{"compound": "one Zr atom on free-standing graphene with a six-atom hole (one ring) whose 6 rim atoms each carry one F", "system": "at the transition state for passing through", "method": "r²SCAN+rVV10", "remark": "the spin state depends on the k-mesh", "Hirshfeld moment of Zr [μB]": 1.17, "net spin moment [μB]": 2}